Computed values

Formula & System & Method & Remark & Result \\
\hline
amorphous InGaZnO4 of low density (5.53 g/cm³) & In atom (bonded to 4 O; to 5 O without the defect; 2.06 Å from the defect) at an O vacancy (charge 0; the missing O was bonded to 1 In, 1 Ga and 1 Zn; nearest metals Ga at 1.5 Å, Zn at 1.7 Å, In at 2.1 Å, Ga at 2.8 Å and Ga at 3.3 Å) & HSE06 on r2SCAN geometries & such values missed their lab check, which had only other elements; a learned potential made the glass & QCC C_Q for In-115 174 MHz \\
amorphous SiO2 with 4.1 OH per nm² & reaction O-H* + MoCl5 → O-MoCl4* + HCl at a full inhibitor layer of (3-aminopropyl)triethoxysilane (bound by APTES + H* → SiC7H18NO2* + C2H6O; 1.4 per nm²), 1.45 nm² cell, gas at 10 Pa & transition-state theory on HSE06-D3(BJ)//r2SCAN+rVV10 & not checked against measurements; an unconfirmed saddle; one patch of a glass that a learned potential made; the slab has a lower form; with estimated vibrations & log10(k/s⁻¹) from the adsorbed state at 400 °C 5.4 \\